Calculated properties

According to r2SCAN on r2SCAN+rVV10 geometries, a surface Hf atom (bonded to 6 O, and to F of the adsorbate; 1.1 Å below the adsorbate-free surface's top heavy atom) beside reacted WF6 (split into F5OW (with O from the slab, on Hf) and F (on Hf)) on clean monoclinic HfO₂(001) slab (coverage 0.95 per nm²) (remark: the surface is metastable, as it has a lower form; other products may be lower) has a Hf Bader charge (ground state) of 2.61 e and a q_Bader(Hf) with the core hole (hole charge included) of 2.75 e.
At the r2SCAN on r2SCAN+rVV10 geometries level, a Hf atom (in C10H12HfLaO3; bonded to 3 O, and to 2 O of the surface) of the adsorbed product of the step Hf-O-H* + LaCp3 → Hf-O-La(C5H5)2* + CpH (earlier: HfCl4 binds at O-H and loses Cl as HCl, then H2O replaces the grafted group's Cl with OH, releasing HCl (three times)) on α-cristobalite SiO₂ (101) with silanol number αOH = 4.9 nm⁻² (single silanols) (coverage 0.61 per nm²) (remark: the product may have lower forms) shows a Hf Bader charge (ground state) of 2.59 e.